Calculated properties

Within B3LYP, ScGaO$_{3}$ (space group P6$_{3}$/mmc) (under uniaxial strain of +2% in the [0001] direction) is found to have a computed smallest direct gap of 4.987 eV.
AlTaO$_{4}$ (aluminum tantalate) (space group R$\bar{3}$m) (lattice fixed to that of VTaO$_{4}$) was studied in DFT-PBE, where its computed smallest direct gap equals 1.789 eV.